Calculated properties

Calculations on SrNiSnGe2 (strontium nickel tin germanide) in I4mm, no. 107 with MACE-MPA-0 (machine-learned potential) yield a mean atomic volume of 21.6 A^3/atom. With optB88-vdW, we obtain for Ba2MnZn2As2O2 in I4/mmm a computed E_gap of 0.00 eV. Calculations on CaIn2B2O7 in R32, no. 155 (pressurized to 2 GPa) with r2SCAN meta-GGA yield a computed E_gap of 3.20 eV. Calculations on Ba2PdAuP2 (barium palladium gold phosphide) in P-6m2, no. 187 (pressurized to 4 GPa) with MS-PBEl (remark: doubtful: the average over energy may be far from the value at the Fermi level itself, and can even change the other way) yield a N(E) within ~0.2 eV of EF of 0.185 states/eV per atom.